DFT results

## gas-phase reaction Mo(MeCp)(CO)2(NO) + Si(OH)4 → Mo(OSi(OH)3)(CO)2(NO) + MeCpH, second reactant: a molecular model of a silanol, in a model with no Si-H; surface modeled: silica; MeCpH: 1-methylcyclopentadiene
PBE0-D3(BJ)//ωB97X-D3(BJ) results
remark: not checked against measurements; the new group bends back onto the metal, which a surface may not allow
enthalpy of reaction at 298 K: 111.0 kJ/mol

## gas-phase reaction HfCpCl3 + SiF(OH)(OSiH3)2 → Hf(OSiF(OSiH3)2)Cl3 + CpH, second reactant: a molecular model of a silanol beside a fluoride; surface modeled: silica
PW6B95-D3(BJ)//ωB97X-D3(BJ) results
remark: not checked against measurements
enthalpy of reaction at 298 K: 9.0 kJ/mol

## the gas-phase reaction Si3H8 → SiH3SiH + SiH4
rev-vdW-DF2//PBE0-D3(BJ) results
reaction enthalpy at 298 K: 222.9 kJ/mol

## gas-phase reaction SiH2I2 + H2O → SiH2I(OH) + HI
CCSD(T)//PBE0-D3(BJ) results
reaction enthalpy at 298 K: -19.4 kJ/mol

## the gas-phase reaction Ta(NMe2)5 + SiH4 → TaH(NMe2)4 + SiH3(NMe2)
ωB97M(2)//PBE0-D3(BJ) results
remark: not checked against measurements
reaction enthalpy at 298 K: 25.8 kJ/mol

## gas-phase reaction HfCp2Cl2 + cyclo[OSiH2OSiH2] → Hf(OSiH2OSiH2Cl)Cp2Cl, second reactant: a molecular model of a siloxane ring of two Si; surface modeled: silica
ωB97M-V//ωB97X-D3(BJ) results
remark: not checked against measurements
enthalpy of reaction at 298 K: -121.2 kJ/mol
molar Gibbs energy change on reaction at 100 °C and a pressure of 1 bar: -62.7 kJ/mol
molar Gibbs energy change on reaction at 200 °C and a pressure of 1 bar: -45.4 kJ/mol
molar Gibbs energy change on reaction at 300 °C and a pressure of 1 bar: -28.0 kJ/mol
molar Gibbs energy change on reaction at 400 °C and a pressure of 1 bar: -10.6 kJ/mol

## formation of MoH(BH₂O)Cl₃ from MoOCl₃ and BH₃ via gas-phase addition
CCSD(T)//ωB97X-D3(BJ) (ωB97X-V for some structures) results
remark: not checked against measurements
enthalpy of reaction at 298 K: -67.7 kJ/mol

## gas-phase reaction HfCl3(NHtBu) → HfCl3(NH2) + Me2C=CH2
ωB97M(2)//PBE0-D3(BJ) results
remark: not checked against measurements
reaction enthalpy at 298 K: 82.1 kJ/mol

## gas-phase reaction Al(CH2CHCH2)I2 → Al(CH2CHCH2)I + I
ωB97M(2)//PBE0-D3(BJ) results
remark: not checked against measurements
reaction enthalpy at 298 K: 330.0 kJ/mol

## gas-phase reaction AlH(CH3)F → Al(CH3) + HF
r²SCAN+rVV10//PBE0-D3(BJ) results
remark: not checked against measurements
reaction enthalpy at 298 K: 320.9 kJ/mol

## the gas-phase reaction SiMe4 + HF → SiMe3F + CH4
PBE0-D3(BJ) results
reaction enthalpy at 298 K: -143.6 kJ/mol
ΔS_rxn at 298 K and 1 bar: 8 J/(mol K)

## gas-phase ligand-exchange reaction BCl₃ + SiH(CH₃)₃ → BHCl₂ + SiCl(CH₃)₃
PBE0-D3(BJ)//ωB97X-D3(BJ) results
remark: not checked against measurements
enthalpy of reaction at 298 K: -39.2 kJ/mol

## gas-phase silylation MoH2Cp2 + Si2H6 → MoH(SiH3)Cp2 + SiH4
ωB97M-V//ωB97X-D3(BJ) results
remark: not checked against measurements
enthalpy of reaction at 298 K: -44.9 kJ/mol
molar Gibbs energy change on reaction at 100 °C and a pressure of 1 bar: -36.6 kJ/mol
molar Gibbs energy change on reaction at 200 °C and a pressure of 1 bar: -34.1 kJ/mol
molar Gibbs energy change on reaction at 300 °C and a pressure of 1 bar: -31.5 kJ/mol
molar Gibbs energy change on reaction at 400 °C and a pressure of 1 bar: -28.8 kJ/mol

## gas-phase ligand exchange Ru(C2H5)Cp(CO)2 + BH3 → RuHCp(CO)2 + BH2CH2CH3
r²SCAN-D4//ωB97X-D3(BJ) results
remark: not checked against measurements
enthalpy of reaction at 298 K: -80.8 kJ/mol

## gas-phase reaction cyclo[C(CH2CH3)CH2CH2CHCHCH] → cyclo[C(CH2CH3)CH2CHCHCHCH] + H
PBE0-D3(BJ) results
remark: not checked against measurements
reaction enthalpy at 298 K: 294.4 kJ/mol
ΔS_rxn (298 K, 1 bar): 113 J/(mol K)

## gas-phase reaction TaCl4(OiPr) → TaCl4(OH) + propene
ωB97M(2)//PBE0-D3(BJ) results
remark: not checked against measurements
reaction enthalpy at 298 K: 98.0 kJ/mol

## gas-phase reaction Nb(CH3O)5 → Nb(CH3O)3(HCHO) + CH3OH
PBE0-D3(BJ) results
remark: not checked against measurements
reaction enthalpy at 298 K: 150.6 kJ/mol
ΔS_rxn (298 K, 1 bar): 161 J/(mol K)

## gas-phase reaction CoCp2 + H2 → CoCpH + CpH
r²SCAN-D4//PBE0-D3(BJ) results
remark: not checked against measurements; a ground state's spin is unsure
reaction enthalpy at 298 K: 198.5 kJ/mol

## gas-phase reaction SiH3OC(CF3)(CHC(CF3)(O)) → SiH2OC(CF3)(CHC(CF3)(O)) + H
optB88-vdW//PBE0-D3(BJ) results
reaction enthalpy at 298 K: 173.2 kJ/mol

## gas-phase reaction Ru(acac)2(CO)2 + NH3 → Ru(NH2)(acac)(CO)2 + Hacac, acac: acetylacetonato
r²SCAN-D4//PBE0-D3(BJ) results
remark: not checked against measurements
reaction enthalpy at 298 K: 132.7 kJ/mol

## gas-phase reaction SbH2(NMe2) → SbH + HNMe2
ωB97M(2)//PBE0-D3(BJ) results
remark: not checked against measurements
reaction enthalpy at 298 K: 78.6 kJ/mol

## gas-phase reaction SiH3OCH(CH2N(CH3)2)(CH3) → SiH3OCH(CH2NCH3)(CH3) + CH3
ωB97M-V//PBE0-D3(BJ) results
remark: not checked against measurements
reaction enthalpy at 298 K: 329.8 kJ/mol

## gas-phase reaction SnH3(iBu) → SnH2 + isobutane
r²SCAN-D4//PBE0-D3(BJ) results
remark: not checked against measurements
reaction enthalpy at 298 K: 59.1 kJ/mol

## gas-phase reaction SiF3(O2CH) → SiHF3 + CO2
CCSD(T)//PBE0-D3(BJ) results
remark: not checked against measurements
reaction enthalpy at 298 K: 64.8 kJ/mol